Formula  System  Theory  Remark  Interatomic distance from the attacked Zn center to the leaving-group O [Å]  Zn–S_mol distance at the attacked Zn [Å]  Distance between the S of the molecule and the transferred H [Å]  Distance between the leaving O and the transferred H [Å]
amorphous InGaZnO4  reaction Zn-O + H2S → Zn-SH + H-O of one molecule with one Zn-O bond, at one 2 Å bond picked for a low transition state, with the attacked Zn bonded to 4 O, and the leaving O to 1 Ga, 2 Zn and 1 In at angles of 111°, 120° and 122° to the bond, with the molecule beside it, before it reacts  r2SCAN+rVV10  a learned potential made the glass; other bonds change too  2.70  3.36  1.37  2.07